First-principles data

At the r2SCAN level, C substituting for Si at the (111)[11̄0] Σ3 symmetric tilt grain boundary in fluorite-type NiSi₂ (site of lowest segregation energy, one solute atom per 0.88 nm²) shows a nearest Si neighbour distance from the C solute of 1.94 Å, a nearest Ni neighbour distance from the C solute of 2.18 Å, a Q_Bader(C solute) of -1.30 e and an atomic volume of the C solute (Voronoi) of 13.6 Å³.
According to r2SCAN, RuAl(110) / cubic 3C-SiC(111) (Si-terminated) coincidence interface containing interstitial C (most stable site, solute coverage 1 atom per 1.64 nm², 13:20 coincidence cell, 16.1° rotation, SiC strained 0.8% and -1.3%) (remark: an idealized interface, with no sites tried inside the SiC; the host has moments that may be an artifact) has a nearest Si neighbour distance from the C solute of 1.92 Å, a nearest Al neighbour distance from the C solute of 1.94 Å, a nearest Ru neighbour distance from the C solute of 2.04 Å, a Q_Bader(C solute) of -2.16 e and an atomic volume of the C solute (Voronoi) of 9.2 Å³.
According to r2SCAN, interstitial C at the Σ5 (310)[001] symmetric tilt grain boundary in fluorite CoSi2 (most stable site, one solute atom per 0.89 nm²) has a nearest Si neighbour distance from the C solute of 1.89 Å, a nearest Co neighbour distance from the C solute of 2.10 Å, a Q_Bader(C solute) of -2.22 e and an atomic volume of the C solute (Voronoi) of 10.4 Å³.
At the r2SCAN level, C_Si at the (114)[11̄0] symmetric tilt grain boundary in C11b WSi₂ (site of lowest segregation energy, one solute atom per 0.82 nm²) shows a nearest Si neighbour distance from the C solute of 1.82 Å, a nearest W neighbour distance from the C solute of 2.06 Å, a Q_Bader(C solute) of -1.70 e and an atomic volume of the C solute (Voronoi) of 11.4 Å³.
According to r2SCAN, interstitial C at the coincidence interface of C54 TiSi2(001) with Ta-terminated WC-type TaN(0001) (most stable site, one solute atom per 1.38 nm², matched at 7:19 surface cells, rotated by 4.2°, TaN strained by -1.2% and -1.8%, with a the shortest axis and c the longest) (remark: an idealized interface, with no sites tried inside the TaN; the host has moments that may be an artifact) has a nearest Si neighbour distance from the C solute of 1.88 Å, a nearest Ta neighbour distance from the C solute of 2.16 Å, a nearest Ti neighbour distance from the C solute of 2.37 Å, a Q_Bader(C solute) of -2.47 e and an atomic volume of the C solute (Voronoi) of 9.6 Å³.
According to r2SCAN, carbon substituted for silicon at the (011) twin boundary in C54-structured TiSi₂ (most stable site, one solute atom per 1.13 nm², with a the shortest axis and c the longest) has a nearest Si neighbour distance from the C solute of 1.92 Å, a nearest Ti neighbour distance from the C solute of 2.41 Å, a Q_Bader(C solute) of -1.86 e and an atomic volume of the C solute (Voronoi) of 12.6 Å³.
According to r2SCAN, interstitial C at the coincidence interface of Si-terminated CoSi2(111) with bcc Ta(110) (ground-state site, 1 solute atom / 1.22 nm², 5:8 surface-cell match, in-plane rotation 24.7°, strain in Ta 0.5% and -1.5%) (remark: an idealized interface, with no sites tried inside the Ta) has a nearest Si neighbour distance from the C solute of 2.01 Å, a nearest Ta neighbour distance from the C solute of 2.04 Å, a Q_Bader(C solute) of -2.21 e and an atomic volume of the C solute (Voronoi) of 9.7 Å³.